BaCa3Mg8N8 (space group P-3m1), (02-21) surface
functional: r2SCAN meta-GGA
specific surface energy: 0.85 J/m^2

zircon scandium orthovanadate
functional: r2SCAN meta-GGA
energy gain on self-trapping of an excess electron: 0.17 eV
energy of the self-trapped electron level below the conduction band edge: 1.05 eV

cubic Ni12Zn4N3 (space group Im-3m)
functional: r2SCAN meta-GGA
G: 70 GPa
Young's modulus: 190 GPa

triclinic Zr7SnO16 (space group P-1)
functional: r2SCAN meta-GGA
calculated bandgap: 3.80 eV

trigonal Fe7Co2 (space group P-3m1)
functional: r2SCAN meta-GGA
highest magnetic moment on any atom: 2.89 μB
μ_0M: 2.49 T
magnitude of the spin polarization at the Fermi level: 23 %
FM stabilisation energy against the most favourable competing order: 150 meV per magnetic atom

rhombohedral Sm2SnSb(10-14) (space group R-3m)
functional: r2SCAN meta-GGA
work function: 4.17 eV

L12 Pt3Zn (space group Pm-3m)
functional: r2SCAN meta-GGA
G: 72 GPa
Young's modulus: 196 GPa

orthorhombic RhMoO4 (space group Cmmm)
functional: r2SCAN+U
enthalpy of formation: -1.60 eV/atom

hexagonal Ti2Ge (space group P6_3/mmc)
functional: r2SCAN meta-GGA
density: 5.96 g cm⁻³
formation energy with respect to competing phases: 63 meV/atom
atomization energy per atom: 5.02 eV/atom
electronic density of states at the Fermi level N(E_F): 0.08 per eV per atom

tetragonal Re5Ge3 (space group I4/mcm)
functional: r2SCAN meta-GGA
volume: 14.6 Å³ per atom

rhombohedral Sr3Pt2Sb2HI (space group R3m)
functional: r2SCAN+rVV10
volume: 26.7 Å³ per atom

triclinic V2W4O17 (space group P-1)
functional: r2SCAN meta-GGA
enthalpy of formation: -2.33 eV/atom

tetragonal MnPdHg (space group I4mm)
functional: r2SCAN meta-GGA
highest magnetic moment on any atom: 4.11 μB
μ_0M: 0.98 T
magnitude of the spin polarization at the Fermi level: 2 %
FM stabilisation energy against the most favourable competing order: 16 meV per magnetic atom

orthorhombic Sm2RhSi (space group Amm2)
functional: r2SCAN meta-GGA
enthalpy of formation: -0.84 eV/atom

tetragonal TiClF3 (space group I4_1/a)
functional: r2SCAN meta-GGA
bulk modulus K: 7 GPa

tetragonal NaTa4Bi (space group P4/nmm)
functional: r2SCAN meta-GGA
volume: 21.8 Å³ per atom

cubic Sc3AsSe3 (space group I4_132)
functional: r2SCAN meta-GGA
G: 42 GPa
Young's modulus: 102 GPa

trigonal SiNF (space group P-3m1)
functional: vdW-DF-cx
calculated direct band gap: 3.03 eV

orthorhombic barium metaborate (BaB2O4) (space group Pbcn)
functional: r2SCAN meta-GGA
⟨γ⟩_Wulff: 0.45 J/m^2
Wulff area ratio A_{hkl}/A_total for the dominant form: 41 %
equilibrium morphology flatness: 1.57
crystal elongation from the Wulff construction: 1.54
Wadell sphericity of the Wulff polyhedron: 0.82
formation energy of a 5 nm nanoparticle: -2.826 eV/atom

orthorhombic Cs4B5C25 (space group Amm2)
functional: r2SCAN meta-GGA
formation energy with respect to competing phases: 20 meV/atom

VCoB3 (space group Cmcm)
functional: r2SCAN meta-GGA
net magnetization: 0.00 μ_B/atom

tetragonal Na2Ti3Te2 (space group I4/mmm)
functional: r2SCAN+rVV10
net magnetization: 0.00 μ_B/atom

rhombohedral Sc2AsP (space group R-3m)
functional: DFT (PBEsol)
net magnetization: 0.00 μ_B/atom

rhombohedral TiAl12 (space group R-3)
functional: r2SCAN meta-GGA
bulk modulus K: 98 GPa